DFT results

Calculations on Sc on Ga's site next to interstitial F in wurtzite GaN (P63mc) (charge 0, spin 1/2, about Cs symmetry, nucleus: Ga with 4 N at 1.89 to 1.96 Å, 1.89 Å from the atom with the most spin) with DD-PBE0 on HSE06 geometries (remark: this charge is never the stable one; the isotropic part lacks core polarization) yield a Fermi contact term for ⁶⁹Ga of -98.3 MHz and a b(⁶⁹Ga) (axial hf term, A∥ = a + 2b) of 2.91 MHz.